compound; symmetry; functional; result
Na2Zn2O3; P21/c; r²SCAN; "density 4.20 g/cc; E_compound − E_competing phases 6 meV/atom; E_coh per atom 3.52 eV atom⁻¹"
barium nickel germanide (BaNiGe); Pnma; r²SCAN; "density 5.90 g/cc; E_compound − E_competing phases -40 meV/atom; E_coh per atom 4.07 eV atom⁻¹; DOS(EF) 0.65 per eV per atom"